Computed values

* protonolysis reaction TaF5 + CH3CH(CH3)OH → Ta(CH3CH(CH3)O)F4 + HF in the gas phase: PBE0-D3(BJ)//ωB97X-D3(BJ) (remark: the same calculation in ωB97M-V missed its lab check on activation energies; the saddle lies below the separated products) enthalpy of activation at 298 K (singlet pathway, from separated reactants) -16.7 kJ/mol
* amorphous SiO2 with 4.1 OH per nm², N atom (in C12H33HfN4; bonded to 2 C and Hf; one of 3 alike) of reacted Hf(NEtMe)4 (turned into C12H33HfN4 (with H from the slab, on O)), coverage 0.69 per nm²: r²SCAN+rVV10 (remark: one small patch, and a learned potential made the glass; the surface is metastable, as it has a lower form; other products may be lower) min. N-C bond distance 1.44 angstrom, maximum N–C bond length 1.46 angstrom, bonded N–Hf distance 2.04 angstrom, height above the topmost non-hydrogen atom of the adsorbate-free surface 1.6 angstrom
* In-Zn-O in the amorphous phase (In:Zn at. ratio 1:3), Zn atom (neighbours O at 1.95, 1.98, 2.01 and 2.34 Å; nearest metal Zn at 2.79 Å; 2.11 Å from the defect) at an O vacancy (charge +1; the missing O was bonded to 1 In and 3 Zn; nearest metals In at 1.9 Å, Zn at 2.0 Å, Zn at 2.1 Å, Zn at 2.3 Å and Zn at 3.4 Å): HSE06 on r²SCAN geometries (remark: not checked against measurements; a learned potential made the glass; it may ionize in a larger cell; the isotropic part lacks core polarization; this form is never the stable one in HSE06) ⁶⁷Zn isotropic hf coupling 41.7 MHz, ⁶⁷Zn hyperfine coupling Axx (smallest-magnitude principal value) 39.4 MHz, ⁶⁷Zn hyperfine principal value (intermediate in magnitude) 39.9 MHz, ⁶⁷Zn hyperfine tensor eigenvalue of greatest magnitude 45.7 MHz
* SiMe3Cl adsorbed on hydroxylated wurtzite ZnO(10-10), with 3.0 terminal OH, 3.0 bridging OH and 3.0 H2O per nm², coverage 0.75 per nm², reacted: split into SiC3H10O (with OH from the surface, unbound) and Cl (on Zn), 1 Si-Cl bond opened: rev-vdW-DF2//r²SCAN+rVV10 (remark: not checked against measurements; other products may be lower) reaction energy for chemisorption from the gas, with reaction at the surface (negative = exothermic) -1.19 eV
* (0001)-oriented β-Si3N4 with 6.0 NH2 and 6.0 NH surface species per nm², band of the antisymmetric N-H stretch of NH2 bonded to Si (one mode per cell) at the reacting site after the step Mo(CO)6 → Mo(CO)5* + CO, cell covering 1.5 square nanometres: PBEsol (remark: not checked against measurements; the product may have lower forms) out-of-plane IR intensity per cell 0.7 km/mol
* the reaction Ti(N(CH3)2)2Cl2(g) + 2 SiCl4(g) + 4 H2(g) → TiSi2(s) + 2 CH3NCH2(g) + 10 HCl(g): ωB97M(2) with measured sublimation enthalpies and rev-vdW-DF2's formation energy of the solid (remark: the same calculation in ωB97M-V missed its lab check) enthalpy change of the reaction at 298 K 9.69 eV
* RuAl6 (Cmcm), r2SCAN structure, axes b < a < c: r2SCAN ballistic-limit conductance per cross-sectional area, current crossing the (111) plane 0.317 ×10¹⁵ S/m²
* dissociation of AsH2(NCO)⁺ into AsH2⁺ and NCO in the gas phase: ωB97M-V//ωB97X-D3(BJ) (remark: not checked against measurements) fragmentation energy at 0 K 2.86 eV